Computed values

* Pb1 Sn1 Te2 (R3m): r2SCAN theoretical largest energy gap near the Fermi level 0.563 eV, theoretical gap between the highest occupied and lowest unoccupied levels 0.563 eV
* Nb2B3 (Cmcm), Ni substituting for Nb (12-fold site), 12.5% Ni: mBEEF density of states N(E) averaged over approximately E_F ± 0.4 eV 0.282 states/eV per atom
* Pd1 Pt1 Ta6 (Pm-3): vdW-DF-cx atomic volume 17.0 Å³ per atom
* Ba1 Ga1 H1 Sn1 (P3m1), (11-20)-oriented surface, 11.3-Å-thick slab: r2SCAN electron affinity 3.27 eV
* beta-sodium azide, neutral native sodium interstitial (Na_{i}), supercell size: 32 atoms, chemical potential limit: N-rich: r2SCAN+D3(BJ)-ATM (remark: doubtful: it includes the strain energy of another functional's geometry) defect formation energy 2.31 eV
* Co2WSi3 (P-4m2), neutral W vacancy, 24-atom cell, from the pure elements: LDA (remark: doubtful: it includes the strain energy of another functional's geometry) defect formation energy 2.54 eV
* dichromium boride (I4/mcm), bromine substitutional on boron (BrB), 1 of 8 replaced: SevenNet-0 (machine-learned potential) ΔE_sub 7.98 eV
* BiIn3S6 (P21/m), (010) surface, 7.7 Å film: PBEsol electron affinity 4.77 eV
* SrFeO6I (P312), (11-20) surface, 7.8 Å film: HISS (remark: not the ground state) magnetic moment 0.41 μB/atom
* Cs2 Pd1 Se2 (Immm): HSEsol theoretical band gap E_g 1.88 eV
* ordered MgSn0.5Ge0.5O3 (C2/m): DD-RSH-CAM theoretical band gap E_g 5.70 eV
* Al1 Cu1 Rh1 Sc1 (F-43m), (110)-oriented surface, 10.9-Å-thick slab: SG4 theoretical band gap E_g 0.00 eV
* Co1 Fe1 Sc1 Si2 (I-4m2), osmium substitutional on iron (OsFe), 1 of 5 replaced: PBEsol ΔE_sub 0.33 eV
* tetragonal molybdenum(IV) oxide, (110)-oriented surface, 13.1-Å-thick slab: r2SCAN average nearest-neighbor distance ⟨d_NN⟩ 1.968 angstrom, z_max − z_min of the slab's atomic positions 12.32 angstrom, shortest interatomic contact 1.908 angstrom
* Al2 Ba3 Ge4 (C2/m): PBEsol G_VRH 32.93 GPa, Hill Young's modulus E_H 80.13 GPa, Hill-averaged Poisson ratio 0.216, v_L (polycrystal) 4.147 km/s, S-wave velocity of the polycrystalline material 2.494 km/s, Debye temperature from elastic constants 276.0 K
* Cu1 O2 Rb1 (C2/c): HSEsol theoretical band gap E_g 3.03 eV
* Ag1 Cu8 Pt3, (001) slab, t_film ≈ 13 Å, surface ∥ parent {111}_cubic, outermost Cu → Co: HSE06 largest on-site spin moment 2.465 μ_B
* cadmium titanium oxide (Pmc21): r2SCAN a 7.612 angstrom, b-axis lattice constant 5.320 angstrom, c-axis length 5.442 angstrom
* RhAl2 (P-62m), (10-10) surface, 12.3 Å film: HSE06 (remark: doubtful: it includes the strain energy of another functional's geometry) surface formation energy 1.89 J m⁻²
* Cr1 O6 Sr2 Ta1 (I4/m), neutral strontium monovacancy (VSr), 30 atoms/cell: PBEsol (remark: not the ground state) total magnetic moment per cell 7 μ_B, largest on-site spin moment 1.979 μ_B
* Br4 Hg1 Pb2 (C2/m), (110)-oriented surface, 12.7-Å-thick slab: r2SCAN+rVV10 surface formation energy 0.26 J m⁻²
* Mn4 Pb1 Sc4 Si3 (I4mm): MACE-MPA-0 (machine-learned potential) S-wave velocity of the polycrystalline material 2.929 km/s, Debye temperature from elastic constants 373.6 K
* Co3 Ni1 (I4/mmm): r2SCAN K_0 217 GPa
* Ag1 Cu2 P1 Se4 (I-42m), manganese substitutional on copper (MnCu), 1 of 8 replaced: PBEsol total magnetic moment per cell 4.074 μ_B, largest on-site spin moment 3.620 μ_B